CoFe6Si [P4/mmm, No. 123] was studied in r²SCAN, where its shear modulus equals 86 GPa and its Young's modulus equals 224 GPa.

Al4Fe3Mn [Im-3m, No. 229] was studied in GGA-PBEsol, where its shear modulus equals 112 GPa and its Young's modulus equals 278 GPa.

Within the study of doping limits (r2SCAN, against HSE06's band edges), Nd3NS3 [Pnma, No. 62] is found to have a n-type doping limit below the conduction-band bottom of -0.973 eV and a p-type doping limit above the valence-band top of 1.27 eV.

Ag8Mg3Ga4TaF28 [P1] was studied in r²SCAN (remark: the magnetic order is undecided), where its net magnetic moment equals 0.02 μB per atom.